DFT results

Formula  Space group  Functional  Remark  Calculated VBM–CBM gap [eV]
PtZrHfSe6  P3m1, trigonal  HSE06+D3(BJ)  doubtful: the gap is so narrow that the bands may be crossed or inverted  0.14